DFT results

an As vacancy near the interface of pseudomorphic In0.5Al0.5As on In0.5Ga0.5As(001), 8.1 Å into the In0.5Al0.5As from interface 2, at a site bonded to 2 Al + 2 In by hybrid DFT (HSE06) (remark: one site in one model; shallow levels aren't counted) -> defect charge q stable over the whole In$_{0.5}$Ga$_{0.5}$As bandgap 1 e
V_O carrying 2 extra F atoms near the Al$_2$O$_3$/In$_{0.5}$Ga$_{0.5}$As(110) heterointerface, a-Al$_2$O$_3$ region, distance d = 0.3 Å from interface 1, Al$_2$O$_3$ on the top In$_{0.5}$Ga$_{0.5}$As(110) face by hybrid DFT (HSE06) (remark: one site in one model; shallow levels aren't counted) -> defect charge q stable over the whole In$_{0.5}$Ga$_{0.5}$As bandgap 0.00 e
As vacancy complexed with H near the interface of coherently strained In$_{0.5}$Ga$_{0.5}$As on InP(001), 0.8 Å from interface 1 on the In$_{0.5}$Ga$_{0.5}$As side by DFT (r2SCAN) (remark: one site in one model; shallow levels aren't counted) -> defect charge q stable over the whole In$_{0.5}$Ga$_{0.5}$As bandgap 0.00 e